DFT results

clean W(110) surface, reaction [C4H7O]* + Mo(cht)(CO)3 → [C4H7O]Mo(cht)(CO)2* + CO (Mo(cht)(CO)3 = tricarbonyl(cycloheptatriene)molybdenum) at a full inhibitor layer of butanal (bound by butanal → C4H7O* + ½ H2; 4.0 per nm²), less one molecule per cell,, surface cell area 1.48 nm² | optB88-vdW//r2SCAN+rVV10 (remark: not checked against measurements; a spectator ligand has slipped on or left its metal) | final-state energy with products adsorbed, relative to reactants at infinite separation: -1.12 eV
hydroxylated monoclinic HfO2(-111) slab with a terminal OH density of 2.3 nm⁻² and a bridging OH density of 2.3 nm⁻², reaction O-[C3H9Si]* + Hf(NMe2)4 → O-Hf(NMe2)3* + [C3H9Si]NMe2 (Hf(NMe2)4 = tetrakis(dimethylamido)hafnium) at a full inhibitor layer of (dimethylamino)trimethylsilane (bound by SiMe3(NMe2) + H* → SiC3H9* + C2H7N; 3.1 per nm²), less one molecule per cell,, surface cell area 1.31 nm² | r2SCAN+rVV10 (remark: not checked against measurements; the reference layer relaxed to a lower form) | final-state energy with products adsorbed, relative to reactants at infinite separation: -0.27 eV | overall energy change of reaction from isolated reactants to isolated products: -1.88 eV
Ru(0001), with a quarter layer of O in hcp hollows (2×2), reaction MoCl5 → MoCl4* + Cl* at a full inhibitor layer of aniline (bound by aniline → C6H6N* + ½ H2; 4.0 per nm²), 1.76 nm² cell | rev-vdW-DF2//r2SCAN+rVV10 (remark: not checked against measurements) | final-state energy with products adsorbed, relative to reactants at infinite separation: -0.78 eV
bare TiN(100) slab, reaction [I]* + Ru(EtCp)2 → EtCp* + [I]Ru(EtCp) (Ru(EtCp)2 = bis(ethylcyclopentadienyl)ruthenium) at a full inhibitor layer of iodoethane (bound by EtI → C2H5* + I*; 1.7 per nm²), surface cell area 1.78 nm² | optB88-vdW//r2SCAN+rVV10 (remark: not checked against measurements) | overall energy change of reaction from isolated reactants to isolated products: 1.80 eV
clean Mo(110) surface, reaction WCl5 → WCl* + Cl* + Cl* + Cl* + Cl*, surface cell area 1.12 nm² | r2SCAN+rVV10 (remark: not checked against measurements) | final-state energy with products adsorbed, relative to reactants at infinite separation: -8.46 eV
clean Cu(111) surface, reaction [C6H6N]* + Hf(MeCp)2Me2 → Me* + [C6H6N]Hf(MeCp)2Me (Hf(MeCp)2Me2 = dimethylbis(methylcyclopentadienyl)hafnium) at a full inhibitor layer of aniline (bound by aniline → C6H6N* + ½ H2; 5.4 per nm²), less one molecule per cell,, surface cell area 1.48 nm² | r2SCAN+rVV10 (remark: not checked against measurements; a surface atom is drawn up, over an unknown barrier) | final-state energy with products adsorbed, relative to reactants at infinite separation: 1.40 eV | overall energy change of reaction from isolated reactants to isolated products: 2.50 eV
amorphous SiO2 surface with an OH density of 4.1 nm⁻², reaction [C6H5O]* + MoCl5 → Cl* + [C6H5O]MoCl4 at a full inhibitor layer of phenol (bound by phenol + OH* → C6H5O* + H2O; 4.1 per nm²), less one molecule per cell,, surface cell area 1.45 nm² | optB88-vdW//r2SCAN+rVV10 (remark: not checked against measurements; one patch of a glass that a learned potential made; the slab has a lower form) | final-state energy with products adsorbed, relative to reactants at infinite separation: -0.72 eV | overall energy change of reaction from isolated reactants to isolated products: 0.51 eV
amorphous MoO3 with an OH density of 4.1 nm⁻², as a model of native Mo oxide, reaction O-H* + Ru(EtCp)2 → O-Ru(EtCp)* + EtCpH (Ru(EtCp)2 = bis(ethylcyclopentadienyl)ruthenium) at a full inhibitor layer of ethanol (bound by EtOH + OH* → C2H5O* + H2O; 3.4 per nm²), surface cell area 1.46 nm² | r2SCAN+rVV10 (remark: not checked against measurements; one patch of a glass that a learned potential made) | final-state energy with products adsorbed, relative to reactants at infinite separation: -0.66 eV | overall energy change of reaction from isolated reactants to isolated products: 0.51 eV
Si(100)-2×1:Cl, with a single Cl on every dimer atom, reaction Cl* + Si3H8 → SiH3* + SiH2(SiH3)Cl, surface cell area 1.18 nm² | HSE06-D3(BJ)//r2SCAN+rVV10 (remark: not checked against measurements; other bonds change too) | final-state energy with products adsorbed, relative to reactants at infinite separation: -0.66 eV | overall energy change of reaction from isolated reactants to isolated products: -0.29 eV | by-product desorption energy: 0.38 eV
disordered RuO2 layer on Ru(0001), with 3.8 OH per nm² (a model of ruthenium's native oxide), reaction Ru(tmm)(CO)3 → Ru(tmm)(CO)2* + CO (Ru(tmm)(CO)3 = tricarbonyl(trimethylenemethane)ruthenium) at a full inhibitor layer of 3-hexyne (bound by hexyne → C6H10*; 0.6 per nm²), 1.57 nm² cell | optB88-vdW//r2SCAN+rVV10 (remark: not checked against measurements; its electronic state is in doubt; one patch of a glass that a learned potential made) | overall energy change of reaction from isolated reactants to isolated products: 0.27 eV
hydroxylated m-ZrO2(-111) surface (4.5 bridging OH/nm²), reaction O-H* + Ru(C6H6)(chd) → O-Ru(C6H6)(chd·H)* (Ru(C6H6)(chd) = (benzene)(1,3-cyclohexadiene)ruthenium), surface cell area 1.33 nm² | r2SCAN+rVV10 (remark: not checked against measurements) | final-state energy with products adsorbed, relative to reactants at infinite separation: -0.06 eV
amorphous Al2O3 surface with an OH density of 7.2 nm⁻², reaction O-[C6H12BO2]* + MoCl5 → O-MoCl4* + [C6H12BO2]Cl at a full inhibitor layer of pinacolborane (bound by HBpin + H* → BC6H12O2* + H2; 2.7 per nm²), less one molecule per cell,, surface cell area 1.11 nm² | rev-vdW-DF2//r2SCAN+rVV10 (remark: not checked against measurements; one patch of a glass that a learned potential made; the slab has a lower form) | final-state energy with products adsorbed, relative to reactants at infinite separation: -0.46 eV | overall energy change of reaction from isolated reactants to isolated products: -0.06 eV